r²SCAN run on Zn3AsBr2Cl in Pm finished: electron effective mass = 0.22 m_e
GGA-PBEsol run on CaTlO6Cl in P312 finished: electron effective mass = 0.43 m_e
r²SCAN run on ordered Mg0.5Cd0.5Se0.75Te0.25 in Pm finished: electron effective mass = 0.16 m_e
HSE06 run on Al3PAsSb in Cm (remark: doubtful) finished: electron effective mass = 0.33 m_e
PBEsol+U run on ZnY2O4 in Cmcm finished: electron effective mass = 0.37 m_e
HSE06+D3(BJ) run on HfSn3S3Se5 in P3m1 finished: electron effective mass = 0.42 m_e
WC run on ordered Cs0.5Rb0.5CaBi in P4mm finished: electron effective mass = 0.15 m_e
GGA-PBEsol run on Sr2AuP in Fm-3m finished: electron effective mass = 0.13 m_e
GGA-PBEsol run on SrSn5Te6 in C2/m finished: electron effective mass = 0.11 m_e
GGA-PBEsol run on AuCuSc2Te4 in I-42m finished: electron effective mass = 0.43 m_e
AM05 run on Ga4BP5 in R3m finished: electron effective mass = 0.25 m_e
HLE17 run on SrZnSbH in P3m1 (remark: doubtful) finished: electron effective mass = 0.20 m_e